Calculated properties

## Ti/Cu(111) (single adatom, B step, triangular microfacet)
r²SCAN+rVV10 results
remark: this method missed its lab check on metal adatoms; one such structure, met by chance
adsorption energy from the free atom, once it has entered or rearranged the surface: -4.252 eV

## single Ti adatom at a densely packed step edge of Au(100)
r²SCAN+rVV10 results
remark: this method missed its lab check on metal adatoms; probably depends on the cell's size; one such structure, met by chance
adsorption energy from the free atom, once it has entered or rearranged the surface: -5.496 eV

## single V atom adsorbed on clean InP(110)
r²SCAN+rVV10 results
remark: this method missed its lab check on metal adatoms; functionals disagree on its spin; one such structure, met by chance
adsorption energy from the free atom, once it has entered or rearranged the surface: -3.902 eV

## Zr/Zn(0001) (single adatom, B step, triangular microfacet)
r²SCAN+rVV10 results
remark: this method missed its lab check on metal adatoms; probably depends on the cell's size; one such structure, met by chance
adsorption energy from the free atom, once it has entered or rearranged the surface: -5.486 eV

## single Co adatom on Al(111) with 0.25 ML Si substituted into the top layer
r²SCAN+rVV10 results
remark: this method missed its lab check on metal adatoms; the added element's arrangement is assumed; one such structure, met by chance
adsorption energy from the free atom, once it has entered or rearranged the surface: -5.161 eV